Simulation summary

## monoclinic ordered Sc0.125Al0.875N (space group No. 8), Li replacing Al, chemically ordered alloy, 2a site, 4 N neighbors, mean bond length 1.91 Å
DD-RSH-CAM results
remark: this charge state isn't settled
distance from the Li atom to its nearest neighbour, N (charge +4): 1.94 Å
displacement of the Li atom from the lattice site (charge +4): 0.60 Å
distance from the Li atom to its nearest neighbour, N (charge +3): 1.87 Å
displacement of the Li atom from the lattice site (charge +3): 0.82 Å
distance from the Li atom to its nearest neighbour, N (charge +2): 1.90 Å
displacement of the Li atom from the lattice site (charge +2): 0.69 Å